## monoclinic Na3Ag3CuF8 in C2/m, No. 12
r2SCAN+U results
average volume per atom: 14.0 Å^3/atom